Simulation summary

According to r2SCAN+rVV10, a surface In atom (bonded to 5 O; 1.5 Å below the adsorbate-free surface's top heavy atom) beside reacted Hf(NEtMe)4 (turned into C12H33HfN4 (with H from the slab, on O)) on hydroxylated bixbyite In2O3(111), with 3.4 bridging OH per nm² (coverage 0.56 per nm²) (remark: other products may be lower) has a shortest In–O bond length of 2.11 Å and a largest bond length d(In–O) of 2.24 Å.